Ga-doped Si (Fd-3m, 2.3×10²⁰ cm⁻³, 0.463 at.% substitutional Ga), periodic array of neutral dopants, at the undoped r2SCAN lattice, no spin-orbit coupling by r2SCAN (remark: not checked against measurements) => E<sub>VBM</sub> − E<sub>F</sub> (pristine host, rigid bands, equal hole concentration) 0.118 eV, D(E<sub>F</sub>) for rigid bands of the pure host at matched hole density 3e+21 per eV per cm³
Al-doped Si (Fd-3m, 3.9×10²⁰ cm⁻³, 0.781 at.% substitutional Al), periodic array of neutral dopants, at the undoped r2SCAN lattice, no spin-orbit coupling by HSE06 on r2SCAN geometries (remark: not checked against measurements) => penetration of the Fermi level into the valence band 0.158 eV, energy difference between the conduction band edge and the Fermi level (E<sub>c</sub> − E<sub>F</sub>) 1.228 eV
Be-doped GaN (P63mc, 1.39% of Ga sites substituted, 6.1×10²⁰ cm⁻³), periodic array of neutral dopants, at the undoped r2SCAN lattice, no spin-orbit coupling by TASK on r2SCAN geometries (remark: not checked against measurements) => penetration of the Fermi level into the valence band 0.094 eV, energy difference between the conduction band edge and the Fermi level (E<sub>c</sub> − E<sub>F</sub>) 3.065 eV
4H polytype of SiC (P6₃mc) in which gallium occupies 0.781% of the silicon sites (3.8×10²⁰ dopants per cm³), periodic array of neutral dopants, site beside 4 C (hexagonal), at the undoped r2SCAN lattice, site symmetry 3m, no spin-orbit coupling by TASK on r2SCAN geometries (remark: not checked against measurements; another form is close in energy, and other methods may prefer it) => penetration of the Fermi level into the valence band 0.070 eV, energy difference between the conduction band edge and the Fermi level (E<sub>c</sub> − E<sub>F</sub>) 2.963 eV
InAs:Si (F-43m, [Si] = 1.1×10²¹ cm⁻³, 6.25% of the As sublattice), periodic array of neutral dopants, at the undoped r2SCAN+rVV10 lattice, no spin-orbit coupling by HSE06 on r2SCAN geometries (remark: not checked against measurements) => E<sub>V</sub> − E<sub>F</sub> (undoped host with the same number of holes in jellium) 0.299 eV
hexagonal GaN (P63mc) with Mg substituting for 6.25% of the Ga atoms (2.7×10²¹ cm⁻³), periodic array of neutral dopants, at the undoped r2SCAN lattice, no spin-orbit coupling by TASK on r2SCAN geometries (remark: not checked against measurements; the Fermi level is uncertain) => penetration of the Fermi level into the valence band 0.177 eV, energy difference between the conduction band edge and the Fermi level (E<sub>c</sub> − E<sub>F</sub>) 3.258 eV
Ga-substituted Si<sub>3</sub>Ge (P-4m2, 2.08% of Ge atoms replaced, dopant density 2.5×10²⁰ cm⁻³), ordered alloy, periodic array of neutral dopants, at the undoped r2SCAN lattice, no spin-orbit coupling by r2SCAN (remark: not checked against measurements) => penetration of the Fermi level into the valence band 0.156 eV, energy difference between the conduction band edge and the Fermi level (E<sub>c</sub> − E<sub>F</sub>) 0.675 eV
GaAs (F-43m) with Ge on 3.7% of the As sites (8.1×10²⁰ cm⁻³), periodic array of neutral dopants, at the undoped r2SCAN lattice, no spin-orbit coupling by TASK on r2SCAN geometries (remark: not checked against measurements) => E<sub>V</sub> − E<sub>F</sub> (undoped host with the same number of holes in jellium) 0.263 eV